Computed values

compound	space group	functional	remark	result	observed
Cs3BiS3	P213	r2SCAN+rVV10	-	net magnetic moment μ 0.0 μB per atom	-
GeAs2O7	Pa-3	HSE	-	calculated minimum direct band gap 4.31 eV; calculated E_gap with SO coupling 4.31 eV	-
Ti4C3N	C2/m	r²SCAN	-	modulus of rigidity 212 GPa; Young's modulus (Y) 505 GPa	-
SnTaS2	P63/mmc	r2SCAN+rVV10	-	calculated band gap Eg 0.0 eV	band gap = 0 eV (a metal, no gap)
CuS	R-3m	r²SCAN	-	mass density 4.55 g/cm^3; ΔE vs. competing phases 110 meV atom⁻¹; cohesion energy 3.60 eV/atom; density of states at the Fermi level 0.63 per eV per atom	CuS (P63/mmc): cohesive energy = 670.2 kJ/mol, or 3.473 eV per atom (298 K); CuS (covellite, P63/mmc): density = 4.681 g/cm³
CsSbSe2	P21/c	r²SCAN	-	bulk modulus 16 GPa	-
ZnMoN2(20-23)	P63mc	r²SCAN	may be polar	surface formation energy 2.1 J m⁻²	-
La3InTe2	Immm	r2SCAN+rVV10	-	bulk modulus 54 GPa	-